When Hg2GeSe4 (low-temperature tetragonal, I-4) is measured, the density is 7.223 g/cm³ (298 K, calculated from lattice parameters, X-ray). With r2SCAN+rVV10, we obtain for Hg2GeSe4 (I-42m) a ρ$_{calc}$ of 6.73 g cm⁻³, a decomposition energy (negative if stable) of 20 meV/atom and an atomization energy per atom of 2.59 eV/atom. With r2SCAN, we obtain for Ca3 Mg6 Si3 Sn2 (P6$_3$/m) a ρ$_{calc}$ of 2.98 g cm⁻³, a decomposition energy (negative if stable) of 56 meV/atom and an atomization energy per atom of 3.04 eV/atom. With PBEsol, we obtain for Mo3 Re3 Tc2 Zr4 (P-6m2) a ρ$_{calc}$ of 11.28 g cm⁻³, a decomposition energy (negative if stable) of 26 meV/atom and a DOS at E$_F$ of 1.07 per eV per atom. Calculations on Mn3 O7 Zn1 (R-3) with r2SCAN yield a ρ$_{calc}$ of 4.86 g cm⁻³, a decomposition energy (negative if stable) of 27 meV/atom and an atomization energy per atom of 4.76 eV/atom. Calculations on Mg1 O10 Pd2 Zn7 (Pmm2) with r2SCAN yield a ρ$_{calc}$ of 5.93 g cm⁻³, a decomposition energy (negative if stable) of 42 meV/atom and an atomization energy per atom of 3.95 eV/atom. Calculations on Po2 Ru1 (Pnnm) with r2SCAN yield a ρ$_{calc}$ of 11.07 g cm⁻³ and an atomization energy per atom of 3.60 eV/atom. Experimentally, As1 Ru1 Te1 (P21/c) has a density of 8.58 g/cm³ (arsenopyrite type, 298 K, X-ray density). Calculations on As1 Ru1 Te1 (P2$_1$/c) with r2SCAN+rVV10 yield a ρ$_{calc}$ of 8.53 g cm⁻³, a decomposition energy (negative if stable) of 135 meV/atom and an atomization energy per atom of 4.44 eV/atom. With r2SCAN, we obtain for Al3 Te5 Tl1 (R32) a ρ$_{calc}$ of 5.02 g cm⁻³, a decomposition energy (negative if stable) of 3 meV/atom and an atomization energy per atom of 3.25 eV/atom. Calculations on B1 Mo1 O3 (Cmcm) with r2SCAN+U yield a ρ$_{calc}$ of 4.83 g cm⁻³ and a decomposition energy (negative if stable) of 56 meV/atom. With r2SCAN, we obtain for C2 Mn1 N2 Si3 (P-4m2) a ρ$_{calc}$ of 3.82 g cm⁻³, a decomposition energy (negative if stable) of 78 meV/atom and an atomization energy per atom of 5.88 eV/atom. With r2SCAN, we obtain for Ge9 Ir2 V2 (Imm2) a ρ$_{calc}$ of 7.28 g cm⁻³, a decomposition energy (negative if stable) of 80 meV/atom and an atomization energy per atom of 4.68 eV/atom. Calculations on B2 Fe5 Ir1 (Amm2) with r2SCAN yield a ρ$_{calc}$ of 9.75 g cm⁻³, a decomposition energy (negative if stable) of 38 meV/atom, an atomization energy per atom of 5.55 eV/atom and a DOS at E$_F$ of 0.47 per eV per atom. With r2SCAN+rVV10, we obtain for Ge4Te3S (R3m) a ρ$_{calc}$ of 5.77 g cm⁻³ and an atomization energy per atom of 3.41 eV/atom. Measurements on LiGaO2 (orthorhombic, point group mm2, Pna21) find a density of 4.187 g/cm³ (single crystal). With r2SCAN, we obtain for lithium gallate (Cm) a ρ$_{calc}$ of 4.24 g cm⁻³, a decomposition energy (negative if stable) of 27 meV/atom and an atomization energy per atom of 4.71 eV/atom. With r2SCAN, we obtain for Ca1 O6 Sn1 Ti2 (R3) a ρ$_{calc}$ of 4.88 g cm⁻³, a decomposition energy (negative if stable) of 92 meV/atom and an atomization energy per atom of 6.09 eV/atom. In the lab, GeTe (R3m) shows a cohesive energy of 589 kJ/mol (heats of formation). In the lab, GeTe (rhombohedral, low-temperature, R3m) shows a density of 6.2 g/cm³ (experimental density). With r2SCAN, we obtain for GeTe (R-3m) a ρ$_{calc}$ of 5.49 g cm⁻³ and an atomization energy per atom of 3.14 eV/atom. With r2SCAN, we obtain for nickel germanide (P4/nmm) a ρ$_{calc}$ of 8.41 g cm⁻³, an atomization energy per atom of 4.41 eV/atom and a DOS at E$_F$ of 0.286 per eV per atom. In the lab, In2S3 (I41/amd) shows a density of 4.63 g/cm³ (β, 300 K). Calculations on indium sulfide (I4$_1$/amd) with HSE06 yield a ρ$_{calc}$ of 4.51 g cm⁻³ and a decomposition energy (negative if stable) of -40 meV/atom. Calculations on C2 N2 Ta3 Ti1 (R-3m) with r2SCAN yield a ρ$_{calc}$ of 12.57 g cm⁻³, a decomposition energy (negative if stable) of 81 meV/atom, an atomization energy per atom of 7.76 eV/atom and a DOS at E$_F$ of 0.35 per eV per atom. With r2SCAN, we obtain for Au2 Na1 Tl1 (Cmcm) a ρ$_{calc}$ of 10.50 g cm⁻³, a decomposition energy (negative if stable) of 99 meV/atom, an atomization energy per atom of 2.69 eV/atom and a DOS at E$_F$ of 0.36 per eV per atom. Calculations on Mg2Sc3AlS8 (R-3m) with r2SCAN yield a ρ$_{calc}$ of 2.64 g cm⁻³, a decomposition energy (negative if stable) of 27 meV/atom and an atomization energy per atom of 4.92 eV/atom. With r2SCAN, we obtain for AlCrP2O2N4 (Pmc21) a ρ$_{calc}$ of 4.18 g cm⁻³, a decomposition energy (negative if stable) of 0 meV/atom and an atomization energy per atom of 5.25 eV/atom. Calculations on Nb1 Si3 Tc4 (I4/mcm) with r2SCAN yield a ρ$_{calc}$ of 8.59 g cm⁻³, an atomization energy per atom of 6.15 eV/atom and a DOS at E$_F$ of 0.738 per eV per atom. Calculations on Ag1 Ba1 Cd2 Na2 P3 (C222$_1$) with r2SCAN yield a ρ$_{calc}$ of 4.55 g cm⁻³, a decomposition energy (negative if stable) of 77 meV/atom and an atomization energy per atom of 2.69 eV/atom.